| formula | space group | case | method | result | measured |
|---|---|---|---|---|---|
| Ge₂SbGaSe₅ | P3m1, #156 | - | rev-vdW-DF2 | crystal density 5.737 g/cc; avg. NN distance r_NN 2.736 Å; cell length a 3.937 Å; cell length c 15.78 Å; first-shell ⟨d⟩ at the Se site 2.800 Å | - |
| Sn₂ZrBa₃O₉ | P4/mmm, #123 | - | DFT (PBEsol) | crystal density 6.890 g/cc; avg. NN distance r_NN 2.234 Å; cell length a 4.150 Å; cell length c 12.38 Å; average distance from the Sn site to its 6 nearest neighbors 2.067 Å | - |
| Mg₃Sn₂As₂O₂ | I4/mmm, #139 | - | DFT (PBEsol) | crystal density 5.166 g/cc; avg. NN distance r_NN 2.443 Å; cell length a 4.166 Å; cell length c 18.23 Å; average distance from the Sn site to its 4 nearest neighbors 2.586 Å | - |
| ordered Au₂In₀.₅Ga₀.₅ | C2, #5 | - | DFT (PBEsol) | crystal density 14.79 g/cc; avg. NN distance r_NN 2.650 Å; cell length a 8.137 Å; unit-cell parameter b 4.992 Å; cell length c 6.678 Å; lattice parameter β (conventional cell) 126.4 deg | - |
| ZrSnS₄ | P3m1, #156 | - | PBE+D3(BJ) | crystal density 4.186 g/cc; avg. NN distance r_NN 2.569 Å; cell length a 3.652 Å; cell length c 23.23 Å; average distance from the Zr site to its 6 nearest neighbors 2.560 Å | - |
| cubic perovskite AlLaO₃ | - | - | DFT (PBE) | crystal density 6.418 g/cc; avg. NN distance r_NN 2.063 Å; cell length a 3.811 Å; min. NN distance for Al 1.905 Å | a = 3.79 Å (perovskite, cubic perovskite cell); AlLaO3 (perovskite, R-3c): density 6.532 g/cm³ (from unit-cell volume) |
| VIn₂CS | P6̄m2, #187 | - | DFT (PBE) | crystal density 5.533 g/cc; avg. NN distance r_NN 2.452 Å; cell length a 3.477 Å; cell length c 9.306 Å; average distance from the In site to its 4 nearest neighbors 2.755 Å | - |
| zincblende GaSb | - | uniaxial strain ∥ [001]: -1.6% | DFT (PBEsol) | crystal density 5.603 g/cc; avg. NN distance r_NN 2.642 Å; min. Ga–1NN distance 2.642 Å; longest Ga–X distance (X = first-shell neighbor) 2.642 Å; mean ε_trans 0.532 % | unstrained GaSb (F-43m): density 5.61 g/cm³ (300 K) |